Formula; Space group; System; Theory; Result; lab value
Mg-Ir-Sn compound Mg2Ir3Sn; #194; -; r²SCAN; "density 11.83 g/cm3; formation energy with respect to competing phases 154 meV/atom; cohesive energy 4.95 eV/atom; density of states at the Fermi energy 0.73 per eV per atom"; -
half-Heusler LiAlGe; -; -; r²SCAN; "density 3.33 g/cm3; cohesive energy 3.37 eV/atom"; -
NaRaI3 (sodium radium iodide); #62; -; r²SCAN; "density 4.96 g/cm3; formation energy with respect to competing phases 8 meV/atom; cohesive energy 3.08 eV/atom"; -
LaBiTe (lanthanum bismuth telluride); #129; -; r²SCAN+rVV10; "density 8.09 g/cm3; formation energy with respect to competing phases -93 meV/atom; cohesive energy 4.53 eV/atom; density of states at the Fermi energy 0.14 per eV per atom"; -
YAc2ScO6; R3; -; r²SCAN; "density 7.55 g/cm3; formation energy with respect to competing phases 35 meV/atom; cohesive energy 6.98 eV/atom"; -
BiSnTe; P3m1; -; r²SCAN+rVV10; "density 8.06 g/cm3; formation energy with respect to competing phases 181 meV/atom; cohesive energy 2.85 eV/atom; density of states at the Fermi energy 0.57 per eV per atom"; -
ThPdGa2; Cmcm; -; r²SCAN; "density 10.11 g/cm3; formation energy with respect to competing phases 29 meV/atom; cohesive energy 4.70 eV/atom; density of states at the Fermi energy 0.24 per eV per atom"; -
NaNbS2; P63/mmc; -; r²SCAN; "density 4.18 g/cm3; formation energy with respect to competing phases -53 meV/atom; cohesive energy 4.79 eV/atom"; -
silver mercury iodide; #82; -; r²SCAN; "density 5.74 g/cm3; formation energy with respect to competing phases -4 meV/atom; cohesive energy 1.94 eV/atom"; density = 6.02 g/cm³
K2GeAs2; Ibam; -; r²SCAN+rVV10; "density 3.31 g/cm3; formation energy with respect to competing phases -25 meV/atom; cohesive energy 2.92 eV/atom"; -
Sr2MgTeO6; #148; -; r²SCAN; "density 5.65 g/cm3; cohesive energy 5.01 eV/atom"; -
TlAu3S2; P-3m1; -; r²SCAN+rVV10; "density 9.66 g/cm3; formation energy with respect to competing phases 88 meV/atom; cohesive energy 3.45 eV/atom"; -
KSn2Br5 (potassium tin bromide); #140; -; r²SCAN; "density 4.31 g/cm3; formation energy with respect to competing phases -10 meV/atom; cohesive energy 2.89 eV/atom"; -
Hg2Zn2(SO4)3; #15; ISPIN = 1; r²SCAN+rVV10; "density 5.55 g/cm3; cohesive energy 3.91 eV/atom"; -
Ga2ICl7; #5; -; r²SCAN+D4; "density 2.69 g/cm3; formation energy with respect to competing phases 25 meV/atom"; -
Ru-Cu-Be compound RuCu2Be3; #123; -; r²SCAN; "density 7.07 g/cm3; cohesive energy 4.39 eV/atom; density of states at the Fermi energy 0.44 per eV per atom"; -
LiMgPt2; Fm-3m; -; GGA-PBEsol; "density 12.56 g/cm3; density of states at the Fermi energy 0.28 per eV per atom"; -
YPTe; #62; -; r²SCAN; "density 5.50 g/cm3; formation energy with respect to competing phases 67 meV/atom; cohesive energy 4.56 eV/atom"; -
Sr2BiNbO6 (strontium bismuth niobium oxide); #1; -; r²SCAN; "density 6.09 g/cm3; cohesive energy 5.60 eV/atom"; -
CsTaB2O6; #31; -; r²SCAN; "density 4.90 g/cm3; cohesive energy 6.60 eV/atom"; -
Tl3Sb (thallium antimonide); #167; -; r²SCAN; "density 9.85 g/cm3; cohesive energy 2.21 eV/atom; density of states at the Fermi energy 0.46 per eV per atom"; -
HfIrGe (hafnium iridium germanide); #157; ISPIN = 1; r²SCAN; "density 14.93 g/cm3; cohesive energy 6.68 eV/atom; density of states at the Fermi energy 0.448 per eV per atom"; -
Ca-Rh compound CaRh2; #227; -; r²SCAN; "density 7.74 g/cm3; formation energy with respect to competing phases 7 meV/atom; cohesive energy 4.76 eV/atom; density of states at the Fermi energy 1.13 per eV per atom"; -
Co-Cu-Al compound CoCuAl2; #67; -; r²SCAN; "density 6.03 g/cm3; cohesive energy 4.30 eV/atom; density of states at the Fermi energy 0.10 per eV per atom"; -